Calculated properties

| formula | space group | functional | shear modulus μ [GPa] | Young's modulus [GPa] |
|---|---|---|---|---|
| alpha-NaFeO2-type SrHfN2 | R-3m | DFT-r2SCAN | 123 | 297 |
| trigonal LiSc3Al2 | P-3m1 | DFT-r2SCAN | 43 | 105 |
| trigonal CsAlGe3O8 | P-3m1 | r²SCAN+rVV10 | 32 | 84 |
| hexagonal NaSnN | P63mc | DFT-r2SCAN | 36.4 | 90.8 |
| rhombohedral copper chromium disulfide | R3m | DFT-PBE | 42 | 108 |
| Na2SiSe3 | Cc | DFT-r2SCAN | 9.5 | 25 |
| eta-molybdenum monocarbide | - | DFT-r2SCAN | 153 | 400 |
| MgGa3 | Pm-3m | DFT-PBE | 15 | 41 |
| tetragonal LaNi2ZnSi | I4mm | DFT-r2SCAN | 20 | 55 |
| LaNi3Cu2 | P6/mmm | DFT-r2SCAN | 55 | 145 |
| orthorhombic SrScF5 | Immm | r²SCAN+rVV10 | 25.6 | 68.2 |
| cubic CsRbAu2 | Fm-3m | r²SCAN+rVV10 | 9 | 23 |